| Compound | Space group | Theory | Spectral reflectance R(λ) at 450 nm [%] | Spectral reflectance R(λ) at 550 nm [%] | Spectral reflectance R(λ) at 633 nm [%] | Spectral reflectance R(λ) at 650 nm [%] |
|---|---|---|---|---|---|---|
| CaGe3 | I4/mmm, tetragonal | r²SCAN | 63 | 62 | 69 | 70 |
| Hf6RuGa2 | P-62m, hexagonal | r²SCAN | 50 | 47 | 48 | 50 |
| Sc6SnGe2Te3 | C2/m, monoclinic | r²SCAN | 41 | 39 | 43 | 44 |
| Zr3Cu4Ge6 | I4/mmm, tetragonal | r²SCAN | 49 | 56 | 58 | 59 |
| SrPd2AlSn | P4/nmm | r²SCAN | 50 | 56 | 68 | 70 |
| LaRh5 | Imma, orthorhombic | r²SCAN | 63 | 69 | 68 | 68 |
| Ag6GeO4(SeO4) | I41/amd, tetragonal | r²SCAN | 21 | 20 | 20 | 19 |
| Hf2ZrMn | P4/mmm | r²SCAN | 52 | 51 | 58 | 60 |
| SrMg5Zn3 | Cmcm, orthorhombic | r²SCAN | 71 | 72 | 74 | 74 |
| Ca3ZnGa | Cmcm, orthorhombic | r²SCAN | 48 | 60 | 68 | 69 |
| MgAg2ZnAl | P3m1, trigonal | r²SCAN | 59 | 56 | 46 | 44 |
| Y5In2Ga2 | Cmce, orthorhombic | r²SCAN | 44 | 48 | 54 | 56 |